Computed values

Tris(cyclopentadienyl)lanthanum adsorbed on a full inhibitor layer of butanethiol (bound by BuSH → C4H9S* + ½ H2; 5.6 per nm²) on clean TiN(100) surface (1.78 nm² periodic slab model) was studied in transition-state theory on r2SCAN+rVV10 (remark: not checked against measurements; the reference layer relaxed to a lower form; with estimated vibrations), where its Arrhenius activation energy of molecular desorption (250 °C) equals 0.61 eV, its log10 of the prefactor of molecular desorption in s⁻¹ (250 °C) equals 17.6, its log10 of the rate constant of molecular desorption in s⁻¹ (150 °C) equals 10.3, its log10 of the rate constant of molecular desorption in s⁻¹ (250 °C) equals 11.7 and its log10 of the rate constant of molecular desorption in s⁻¹ (350 °C) equals 12.6.

Within transition-state theory on ωB97M-V//r2SCAN+rVV10, (cyclopentadienyl)tris(dimethylamido)hafnium adsorbed on amorphous Si3N4 with 4.3 NH2 and 4.3 NH per nm² (1.16 nm² cell) (remark: not checked against measurements; a lower, reacted state exists; one patch of a glass that a learned potential made; the slab has a lower form) is found to have a Arrhenius activation energy of molecular desorption (250 °C) of 1.10 eV, a log10 of the rate constant of molecular desorption in s⁻¹ (150 °C) of 6.1, a log10 of the rate constant of molecular desorption in s⁻¹ (250 °C) of 8.6, a log10 of the rate constant of molecular desorption in s⁻¹ (350 °C) of 10.3 and a log10 of the rate constant of molecular desorption in s⁻¹ (450 °C) of 11.5.

Within transition-state theory on HSE06-D3(BJ)//r2SCAN+rVV10, (cyclopentadienyl)tris(dimethylamido)hafnium adsorbed on hydroxylated rutile SnO2(110) (4.7 terminal and 4.7 bridging OH per nm²) (1.29 nm² periodic slab model) (remark: not checked against measurements; an electron probably moves on adsorption; sensitive to the slab's thickness) is found to have a Arrhenius activation energy of molecular desorption (250 °C) of 0.90 eV, a log10 of the rate constant of molecular desorption in s⁻¹ (150 °C) of 8.3, a log10 of the rate constant of molecular desorption in s⁻¹ (250 °C) of 10.4, a log10 of the rate constant of molecular desorption in s⁻¹ (350 °C) of 11.8 and a log10 of the rate constant of molecular desorption in s⁻¹ (450 °C) of 12.7.

Within transition-state theory on rev-vdW-DF2//r2SCAN+rVV10, tris(tert-butoxy)(hydroxy)silane adsorbed on Cu (111), bare (1.48 nm² periodic slab model) (remark: this method missed its lab check on desorption) is found to have a Arrhenius activation energy of molecular desorption (250 °C) of 0.88 eV, a log10 of the rate constant of molecular desorption in s⁻¹ (150 °C) of 7.8, a log10 of the rate constant of molecular desorption in s⁻¹ (250 °C) of 9.9, a log10 of the rate constant of molecular desorption in s⁻¹ (350 °C) of 11.2 and a log10 of the rate constant of molecular desorption in s⁻¹ (450 °C) of 12.1.